First-principles data

RhYPO (space group P4/nmm) was studied in hybrid DFT (HSE06), where its computed energy gap equals 0.00 eV.
Within DFT (r2SCAN), a (1 1 0)-oriented surface of Y-Nb-Ru compound YNb₂Ru₃ (space group P4/mmm) (d_slab = 4.4 Å) is found to have a computed energy gap of 0.00 eV.
The (100) surface of SrAu2Zn2 (space group I4/mmm) (8.4 Å film) was studied in optB86b-vdW, where its computed energy gap equals 0.00 eV.
A (101̄0)-oriented surface of Mg-Rh-Pt-In compound Mg₃RhPt₂In₃ (space group P6̄2m) (d_slab = 6.7 Å) was studied in HSE12, where its computed energy gap equals 0.00 eV.
Within HSEsol+SOC, the Y₄N₂STe₂ (0 1 0) surface (space group C2/m) (d_slab = 7.9 Å) is found to have a computed energy gap of 2.11 eV.
Within hybrid DFT (HSE06), the (110) surface of IrPdCuGa (space group F-43m) (6.3 Å film) is found to have a computed energy gap of 0.00 eV.
the Ru-Rh compound RuRh₃ (space group P6₃/mmc) was studied in HISS, where its computed energy gap equals 0.00 eV.
CsScCdBr₆ (cesium scandium cadmium bromide) (space group P312) was studied in hybrid DFT (HSE06), where its computed energy gap equals 4.31 eV.
A (101̄1)-oriented surface of Pt-Au compound Pt₃Au₂ (space group R3̄m) (d_slab = 9.7 Å) was studied in TASK, where its computed energy gap equals 0.00 eV.
Within hybrid DFT (HSE06), a film with its surfaces parallel to the (010) planes of Ni₅Si (nickel silicide) (about 11 Å thick, with platinum in place of the outermost nickel) is found to have a computed energy gap of 0.00 eV.
Within revPBE0, ZnCd5S2SeTe3 (space group Cm) is found to have a computed energy gap of 1.99 eV.
Within hybrid DFT (HSE06), the Co-Ni-Zn compound Co₂Ni₈Zn (space group C2/m) is found to have a computed energy gap of 0.00 eV.
the CdMgSSe (0 1 0) surface (space group Pm) (d_slab = 10.4 Å) was studied in HSE12, where its computed energy gap equals 3.36 eV.
A (1 1 0)-oriented surface of Mg₃La₄Ge (magnesium lanthanum germanide) (space group P4/mmm) (d_slab = 13.9 Å) was studied in DFT (r2SCAN), where its computed energy gap equals 0.00 eV.
A (1 0 0)-oriented surface of HfTaC₂ (hafnium tantalum carbide) (space group P4/nmm) (d_slab = 8.0 Å) was studied in hybrid DFT (HSE06), where its computed energy gap equals 0.00 eV.
Experimentally, bulk BaMoO4 (scheelite, I41/a) has an optical gap of 4.5 eV (powder, ball-milled 5 h at 500 rpm, crystallite size 24 nm, UV-Vis absorption). A (0 0 1)-oriented surface of barium molybdate(VI) (BaMoO₄) (space group P2₁/m) (d_slab = 14.9 Å) was studied in HISS+SOC, where its computed energy gap equals 6.42 eV.
When bulk AlN (adamantine, P63mc) is measured, the band gap is 6.2 eV (300 K). A (1 1 0)-oriented surface of aluminium nitride (AlN) (space group P4₂/mnm) (d_slab = 9.4 Å) was studied in HLE17, where its computed energy gap equals 3.01 eV.
Ni₂PTe₂ (space group P6₃/mmc) was studied in DFT-LDA, where its computed energy gap equals 0.00 eV.
the Zr-Mn-Zn-Cu compound ZrMnZnCu₃ (space group R3m) was studied in DFT-LDA, where its computed energy gap equals 0.00 eV.
Within hybrid DFT (HSE06), a (101̄0)-oriented surface of La₃BiSe₂ (lanthanum bismuth selenide) (space group P3̄m1) (d_slab = 3.8 Å) (remark: doubtful) is found to have a computed energy gap of 0.59 eV.
Within hybrid DFT (HSE06), the La₂Cu₂GeSn (112̄0) surface (space group P6̄m2) (d_slab = 8.8 Å) is found to have a computed energy gap of 0.00 eV.
Hf2Zr2Se3STe4 (space group Cm) was studied in r2SCAN+D3(BJ), where its computed energy gap equals 0.00 eV.
the Rh-Sn compound RhSn₄ (space group P4/nbm) was studied in DFT (r2SCAN), where its computed energy gap equals 0.00 eV.
Experiment gives Sn3O4 (phase not stated) an optical gap of 2.62 eV (hydrothermally grown microspheres). Within SCAN+rVV10, a (1 0 0)-oriented surface of tritin tetraoxide (Sn₃O₄) (space group Pbam) (d_slab = 18.2 Å) is found to have a computed energy gap of 1.11 eV.
Experimentally, AlOs (Pm-3m) has a band gap of 0 eV (a metal, no gap). Within DFT (PBEsol), CsCl-type AlOs is found to have a computed energy gap of 0.00 eV.
Within hybrid DFT (HSE06), the (110) surface of MnRh5In4 (space group P4/mmm) (8.9 Å film) is found to have a computed energy gap of 0.00 eV.
The (001) surface of V8Mo3 (space group C2/m) (11.3 Å film) was studied in hybrid DFT (HSE06), where its computed energy gap equals 0.00 eV.
A (0 1 0)-oriented surface of Sc₂Ga₃AlN₆ (scandium gallium aluminum nitride) (space group Cmmm) (d_slab = 12.8 Å) was studied in sX-LDA, where its computed energy gap equals 1.18 eV.
Within DFT (PBEsol), a (0 0 1)-oriented surface of Ba₅P₄ (barium phosphide) (space group Cmce) (d_slab = 8.3 Å) is found to have a computed energy gap of 0.90 eV.
Within hybrid DFT (HSE06), Pd6Ag2B (space group Fm-3m) is found to have a computed energy gap of 0.00 eV.
Within vdW-DF-cx, Rh₂B (rhodium boride) (space group Pnma) is found to have a computed energy gap of 0.00 eV.
Within HISS, the Mn-Fe-Au-Ag compound MnFeAu₄Ag₁₂ (space group P1̄) is found to have a computed energy gap of 0.00 eV.